Formula; Symmetry; Method; Energy of formation [eV/atom]
orthorhombic Be2Hg2STe3; No. 25; DFT (PBEsol); -0.24